Computed values

At the r2SCAN+rVV10 level, the reaction AcOH → OAc* + H* (by O-H scission; AcOH = acetic acid) on pristine Co(0001) (supercell area of 0.84 nm²) shows a dTS(O–H) of the bond cleaved in the reaction of 1.31 Å, a lower bound on the imaginary frequency of the transition state of 1210 cm⁻¹ and a ZPE correction to ETS (reference: separated reactants) of -0.19 eV. At the r2SCAN+rVV10 level, the reaction Hthd → thd* + H* (by O-H scission; Hthd = 2,2,6,6-tetramethyl-3,5-heptanedione (enol)) on pristine Ru(0001) (supercell area of 1.57 nm²) shows a dTS(O–H) of the bond cleaved in the reaction of 1.39 Å and a lower bound on the imaginary frequency of the transition state of 1266 cm⁻¹. According to r2SCAN+rVV10, the reaction AcOH → OAc* + H* (by O-H scission; AcOH = acetic acid) on bare Pt(111) (1.07 nm² cell) (remark: its electronic state is in doubt) has a dTS(O–H) of the bond cleaved in the reaction of 1.56 Å, a lower bound on the imaginary frequency of the transition state of 387 cm⁻¹ and a ZPE correction to ETS (reference: separated reactants) of -0.15 eV. At the r2SCAN+rVV10 level, the reaction OctPO3H2 → C8H18O3P* + H* (by O-H scission; OctPO3H2 = octylphosphonic acid) on pristine Mo(110) (supercell area of 1.54 nm²) (remark: crowded by its periodic images) shows a dTS(O–H) of the bond cleaved in the reaction of 1.22 Å, a lower bound on the imaginary frequency of the transition state of 1120 cm⁻¹ and a ZPE correction to ETS (reference: separated reactants) of -0.25 eV.